[PET-OMat-S (machine-learned potential)] PtCoCuAl₂ (space group Cm): ω_max(Γ) of the simulation cell = 386.2 1/cm